Calculated properties

* hydroxylated monoclinic ZrO2(-111) surface (4.5 bridging OH/nm²), surface Zr atom (bonded to 7 O and H; 1.2 Å below the adsorbate-free surface's top heavy atom) beside intact adsorbed SiH2(NHtBu)2, 0.75 nm⁻² coverage: HSE06 ΔSCF on r2SCAN+rVV10 geometries (remark: its lab check passed, but had no case like this; a bond of the surface opens; less sure for a transition metal in a compound) Zr 3d5/2 binding energy shift relative to the substrate peak 0.35 eV